Calculated properties

γ-InSe | PBE+D3(BJ) | G_VRH: 14.89 GPa | isotropic Young's modulus in the Voigt–Reuss–Hill (VRH) scheme: 37.73 GPa | elastic tensor component C11: 64.12 GPa | elastic tensor component C12: 20.51 GPa | elastic tensor component C13: 13.36 GPa
Al₄P₂AsSb [R3m, #160] | r2SCAN+D3(BJ)-ATM+SOC | V/N: 23 Å³ per atom